DFT results

RbAs₂Cl₈ (space group C2/m) / r2SCAN+rVV10 / V/N 30 Å³/atom
ordered KCd₀.₅Zn₀.₅F₃ (space group Fm-3m) / r2SCAN shifted to the HSE06 gap / direct absorption onset at α = 10 μm⁻¹ 7.75 eV / 589 nm absorption coefficient due to k-conserving transitions 0.00 per μm / ideal PCE at 0.5 μm absorber thickness (direct transitions only) 0.0 %